First-principles data

Formula  Case  Method  Remark  Piezoelectric constant d33 [pm/V]  Piezoelectric constant d31 [pm/V]  Piezoelectric constant d32 [pm/V]  Piezoelectric constant d15 [pm/V]  Piezoelectric constant d24 [pm/V]  Piezoelectric constant d33,f of a clamped film (along c) [pm/V]
polar orthorhombic Hf0.5Zr0.5O2 (space group Pca2_1) with 12.5% of the cations replaced by La and 6.25% of the anions replaced by F  no applied stress, random alloy modelled by one Hf14Zr14La4O60F4 SQS, single-domain, axis convention: 1 the longest axis, 3 parallel to P on the fluorite-referenced branch  DFT (LDA)  not checked against measurements  -2.8  -1.6  -1.1  -1.0  8.7  -3.75
polar orthorhombic (Pca21) Hf0.5Zr0.5O2 with Al on 3.12% of the cation sites, Gd on 3.12% of the cation sites and compensating vacancies on 1.56% of the O sites  stress-free, one quasi-random Hf15Zr15AlGdO63 cell, single domain, axis 1 the long one and 3 along the polarization as counted from fluorite  DFT-r2SCAN  not checked against measurements  -1.9  -4.5  -2.0  -3.5  9.6  -3.67